compound  space group  method  remark  result
Li3VO4·6H2O  R3  DFT-r2SCAN  -  energy above hull 5 meV/atom; cohesive energy 4.04 eV/atom; density 1.76 g/cm³
Ge3La2Rh4Zn  P-4m2  DFT-r2SCAN  -  shear modulus 34.3 GPa; Young's modulus 94.9 GPa; Poisson ratio 0.38; density 8.72 g/cm³; hydrostatic bulk modulus 137 GPa; universal anisotropy index 0.39
HfMgN4Zr2  P2/m  DFT-r2SCAN  -  states at the Fermi level 0.22 per eV per atom
F3Nb2O3  R-3m  DFT-r2SCAN  -  volume 15.6 Å³ per atom
Sc4SnGeC  Cmcm  DFT-r2SCAN  -  calculated band gap with spin-orbit coupling 0.00 eV
IrLaO6Pd  P-31c  DFT-HSE06  -  calculated band gap 1.50 eV
CaHISe  P63mc  r²SCAN+rVV10  -  quadrupole coupling size (I) 69.5 MHz; highest NQR line (I) 20.8 MHz
Bi3SbTe2  C2/c  r²SCAN+rVV10  elastically unstable  elastic constant (C44) 32.5 GPa; elastic constant (C55) 32.2 GPa; elastic constant (C66) 15.0 GPa; elastic constant (C15) -19.1 GPa; elastic constant (C25) 21.1 GPa; elastic constant (C35) 0.0 GPa
IrNi3Sc4  Pmmm  DFT-r2SCAN  -  plasma frequency 5.49 eV; rms Fermi velocity 5.68 ×10⁵ m/s; resistivity times mean free path 9.54 ×10⁻¹⁶ Ω m²; lowest plasma frequency 4.94 eV; highest plasma frequency 5.89 eV; resistivity times mean free path along best axis 8.42 ×10⁻¹⁶ Ω m²
C14 Laves phase HoRe2  -  DFT-r2SCAN  -  nearest neighbours (Re–Re) 2.62 Å; nearest neighbours (Ho–Re) 3.13 Å
Na2S2Zn  Ibam  DFT-r2SCAN  -  calculated least direct gap 3.10 eV
AlK2NaO3  Cmme  r²SCAN + spin-orbit coupling  -  valence spin splitting 0.00 meV; valence spin splitting coefficient α 0.00 eV Å; conduction spin splitting 0.00 meV; conduction spin splitting coefficient α 0.00 eV Å